{"compound": "CF4 adsorbed on the hydroxylated monoclinic HfO2 (-111) surface (2.3 terminal OH/nm² and 2.3 bridging OH/nm²)", "system": "coverage 0.76 per nm², intact", "method": "RPBE-D3//r2SCAN+rVV10", "remark": "not checked against measurements", "ΔE_ads (negative means binding) [eV]": -0.12}
{"compound": "RhCl3 on Si-terminated RhSi(011) in the MnP structure, indexed with b < a < c", "method": "optB88-vdW//rev-vdW-DF2", "remark": "the same calculation in rev-vdW-DF2 missed its lab check; some starts fell apart, so it may be short-lived", "binding energy to the surface (negative if bound) [eV]": -4.83, "formation energy relative to Rh(s), HCl(g) and H2(g) [eV]": -2.39}
{"compound": "adsorbed TiCl4 on amorphous Al2O3 at an OH coverage of 7.2 groups per nm²", "system": "coverage 0.90 per nm², intact", "method": "HSE06-D3//r2SCAN+rVV10", "remark": "not checked against measurements; one small patch, and a learned potential made the glass; the surface is metastable, as it has a lower form", "ΔE_ads (negative means binding) [eV]": -1.75}
{"compound": "HfCl4 adsorbed on bare GaSb(110)", "system": "coverage 0.63 per nm², intact", "method": "ωB97M-V//r2SCAN+rVV10", "remark": "the same calculation in r2SCAN+rVV10 missed its lab check", "ΔE_ads (negative means binding) [eV]": -1.17}
{"compound": "HfCl4 adsorbed on the clean m-WO3(001) surface", "system": "coverage 0.92 per nm², intact", "method": "RPBE-D3//r2SCAN+rVV10", "remark": "not checked against measurements", "ΔE_ads (negative means binding) [eV]": -0.54}
{"compound": "CF2 on the fully Si–CH3 terminated Si(111) surface", "system": "coverage 0.87 per nm², intact", "method": "rev-vdW-DF2//r2SCAN+rVV10", "remark": "not checked against measurements; at best metastable, as a reacted form is lower in r2SCAN+rVV10", "ΔE_ads (negative means binding) [eV]": -0.12}
{"compound": "WF6 adsorbed on a bare In0.5Ga0.5As(110) slab", "system": "coverage 0.69 per nm², intact", "method": "r2SCAN+rVV10", "remark": "this method missed its lab check; the alloy is an ordered stand-in", "ΔE_ads (negative means binding) [eV]": -0.71}
{"compound": "SiH2F2 adsorbed on Ru/Si-terminated CsCl-type RuSi(110)", "method": "rev-vdW-DF2", "remark": "this method missed its lab check; some starts fell apart, so it may be short-lived", "binding energy to the surface (negative if bound) [eV]": -1.60, "formation energy referenced to gas-phase HF, SiH4 and H2 [eV]": -4.08}
{"compound": "RuCpEt(CO)2 adsorbed on TiN(111), with a full layer of O in the places of the next N, and H on one O in three", "system": "coverage 1.08 per nm², intact", "method": "r2SCAN+rVV10", "remark": "not checked against measurements; an idealized termination", "ΔE_ads (negative means binding) [eV]": -0.97}
{"compound": "HNEt2 adsorbed on α-cristobalite SiO2(101) with 2.4 OSiMe3 and 2.4 OH per nm²", "system": "coverage 0.61 per nm², intact", "method": "RPBE-D3//r2SCAN+rVV10", "remark": "not checked against measurements; distant slab atoms move, so it may depend on the cell's size; one of several forms of this termination", "ΔE_ads (negative means binding) [eV]": -0.75}
{"compound": "Hf(NMe2)4 adsorbed on GaN(0001), with OH on three in four of the top Ga atoms and H2O on the rest", "system": "coverage 0.95 per nm², intact", "method": "rev-vdW-DF2//r2SCAN+rVV10", "remark": "not checked against measurements; the slab has an unscreened polarization field; the surface is metastable, as it has a lower form; at best metastable, as a reacted form is lower in r2SCAN+rVV10", "ΔE_ads (negative means binding) [eV]": -0.65}
{"compound": "H2O adsorbed on Mo/N-terminated β-Mo2N(001)", "method": "rev-vdW-DF2", "remark": "this method missed its lab check", "binding energy to the surface (negative if bound) [eV]": -0.82}
{"compound": "enol-Hacac/Cu(111) (clean surface)", "system": "coverage 1.14 per nm², intact", "method": "RPA@PBEsol//r2SCAN+rVV10", "remark": "this method missed its lab check", "ΔE_ads (negative means binding) [eV]": -0.43}
{"compound": "atomic Cl on bare beta-Si3N4(10-10)", "system": "coverage 0.76 per nm²", "method": "RPBE-D3//r2SCAN+rVV10", "remark": "not checked against measurements", "ΔE_ads (negative means binding) [eV]": -4.61, "adsorption energy with respect to 1/2 Cl2(g) [eV]": -3.31}
{"compound": "GaMe3 adsorbed on bare anatase TiO2(101)", "system": "coverage 0.86 per nm², intact", "method": "RPBE-D3//r2SCAN+rVV10", "remark": "not checked against measurements", "ΔE_ads (negative means binding) [eV]": -1.00}
{"compound": "H2S adsorbed on bare Rh(111)", "system": "coverage 1.01 per nm², intact", "method": "RPBE", "remark": "the same calculation in r2SCAN+rVV10 missed its lab check; at best metastable, as a reacted form is lower in r2SCAN+rVV10", "ΔE_ads (negative means binding) [eV]": -0.38}
{"compound": "Zn(C2H5)(acac)/Mo(110)", "system": "acac: acetylacetonate", "method": "rev-vdW-DF2", "remark": "this method missed its lab check; some starts fell apart, so it may be short-lived", "binding energy to the surface (negative if bound) [eV]": -3.52, "formation energy referenced to solid Zn and gas-phase CH4, H2O and H2 [eV]": 3.45}
{"compound": "AlH2(iPr-amd) adsorbed on Al/Co-terminated CoAl(110)", "system": "iPr-amd: N,N'-diisopropylacetamidinate", "method": "r2SCAN+rVV10//rev-vdW-DF2", "remark": "the same calculation in rev-vdW-DF2 missed its lab check; the slab's lower magnetic state isn't used", "binding energy to the surface (negative if bound) [eV]": -4.45, "formation energy referenced to solid Al and gas-phase CH4, NH3 and H2 [eV]": 2.72}
{"compound": "Al(N(CH3)2)3/Al3Sc(111) (Al/Sc-terminated)", "method": "RPBE//rev-vdW-DF2", "remark": "the same calculation in rev-vdW-DF2 missed its lab check", "binding energy to the surface (negative if bound) [eV]": -0.32, "formation energy referenced to solid Al and gas-phase CH4, NH3 and H2 [eV]": 6.14}
{"compound": "GaMe3 adsorbed on hydroxylated monoclinic ZrO2(-111), with 4.5 bridging OH per nm²", "system": "coverage 0.75 per nm², intact", "method": "RPA+rSE@PBEsol//r2SCAN+rVV10", "remark": "not checked against measurements; a bond of the surface opens", "ΔE_ads (negative means binding) [eV]": -1.27}
{"compound": "SiO adsorbed on Si-terminated PtSi(011) (axes b < a < c)", "method": "RPBE//rev-vdW-DF2", "remark": "the same calculation in rev-vdW-DF2 missed its lab check", "binding energy to the surface (negative if bound) [eV]": -2.00, "formation energy referenced to gas-phase H2O, SiH4 and H2 [eV]": -0.64}
{"compound": "BHCl2 adsorbed on the Ir (111) facet", "method": "RPBE//rev-vdW-DF2", "remark": "the same calculation in rev-vdW-DF2 missed its lab check; some starts fell apart, so it may be short-lived", "binding energy to the surface (negative if bound) [eV]": -0.16, "formation energy referenced to gas-phase HCl, BH3 and H2 [eV]": -1.78}
{"compound": "BuOH adsorbed on bare RuO2(110)", "system": "coverage 0.85 per nm², intact", "method": "vdW-DF2", "remark": "the same calculation in r2SCAN+rVV10 missed its lab check", "ΔE_ads (negative means binding) [eV]": -1.68}
{"compound": "Ru(Me-amd)2(CO)2 adsorbed on Ru(0001) precovered with 5.0 O per nm²", "system": "1.59 nm² cell, Me-amd: N,N'-dimethylacetamidinate", "method": "rev-vdW-DF2", "remark": "this method missed its lab check on clean surfaces", "binding energy to the surface (negative if bound) [eV]": -3.02, "adsorption energy relative to that on the clean surface (positive = destabilized) [eV]": 0.61}
{"compound": "AlH2(iPr-amd) adsorbed on Co(0001)", "system": "iPr-amd: N,N'-diisopropylacetamidinate", "method": "optB88-vdW//rev-vdW-DF2", "remark": "the same calculation in rev-vdW-DF2 missed its lab check", "binding energy to the surface (negative if bound) [eV]": -2.15, "formation energy referenced to solid Al and gas-phase CH4, NH3 and H2 [eV]": 3.79}
{"compound": "CH3CH(CH3)CH3 adsorbate on the Al/Ni-terminated NiAl(110) facet", "method": "rev-vdW-DF2", "remark": "this method missed its lab check", "binding energy to the surface (negative if bound) [eV]": -0.36, "formation energy w.r.t. CH4(g) + H2(g) [eV]": 1.53}
{"compound": "pyridine adsorbed on bare α-MoO3(010)", "system": "coverage 0.77 per nm², intact", "method": "r2SCAN+rVV10", "ΔE_ads (negative means binding) [eV]": -0.35}
{"compound": "SiH3(NMe2) adsorbed on hydroxylated bixbyite In2O3(111), with 3.4 bridging OH per nm²", "system": "coverage 0.56 per nm², intact", "method": "HSE06-D3//r2SCAN+rVV10", "remark": "not checked against measurements; a bond of the surface opens", "ΔE_ads (negative means binding) [eV]": -1.63}
{"compound": "SiH4 adsorbed on bare NiSi(010), in the setting Pnma, whose b is the shortest axis", "system": "coverage 0.89 per nm², intact", "method": "rev-vdW-DF2", "remark": "not checked against measurements; the thin slab distorts; the surface is metastable, as it has a lower form; at best metastable, as a reacted form is lower in r2SCAN+rVV10", "ΔE_ads (negative means binding) [eV]": -0.80}
{"compound": "atomic F adsorbed on bare Nb(110)", "system": "coverage 0.81 per nm²", "method": "r2SCAN+rVV10", "remark": "this method missed its lab check", "ΔE_ads (negative means binding) [eV]": -5.91, "adsorption energy with respect to 1/2 F2(g) [eV]": -5.05}